Calculated properties

Formula & Symmetry & System & Method & Remark & Surface energy [J/m²] \\
\hline
RbPrO$_2$ (10-14) & #166 & - & DFT-r2SCAN & - & 0.54 \\
NaGd$_2$CuS$_4$ (011) & #63 & - & DFT-r2SCAN & - & 0.65 \\
cubic perovskite KPaO$_3$ (100) & - & - & DFT-r2SCAN & - & 0.91 \\
Sc$_4$GeSe$_3$ (001) & #139 & - & DFT-r2SCAN & - & 0.65 \\
InSiTe$_3$ (0001) & #162 & - & DFT-r2SCAN & - & 0.04 \\
V$_2$Ru$_3$Be (0001) & #164 & - & DFT-r2SCAN & - & 3.40 \\
Ba15ZnO4F24 & Cm & (24-1) surface & DFT-r2SCAN & - & 0.35 \\
CaGaGeH (01-12) & #156 & - & DFT-r2SCAN & may be polar & 0.87 \\
Y$_8$C$_5$ (31-2) & #12 & - & DFT-r2SCAN & - & 0.92 \\
Pb$_8$RhSn$_7$Te$_{16}$ (10-1) & #1 & - & r2SCAN+rVV10 & - & 0.43 \\
NaLaPb2 & P4/mmm & (211) surface & DFT-r2SCAN & - & 0.59 \\
tr6-CaSi$_2$ (10-14) & - & - & r2SCAN+rVV10 & - & 1.00 \\
Zr2ZnAl3 & R-3m & (0001) surface & DFT-r2SCAN & - & 1.86 \\
BiTaO4 & P-1 & (001) surface & r2SCAN+rVV10 & - & 0.95 \\
Ta3NbV4O20 & Pm & (110) surface & DFT-r2SCAN & - & 0.77 \\
NaCu2NbS4 & Ama2 & (010) surface & r2SCAN+rVV10 & - & 0.20 \\